Simulation summary

We ran derived from HSE06, and from the study of a defect (r2SCAN+rVV10, against HSE06's band edges) on a Mg_In center in tetragonal In2SnTe (I-42d) and found that its formation energy of the ionized Mg dopant with the Fermi level at the valence band maximum is 1.37 eV.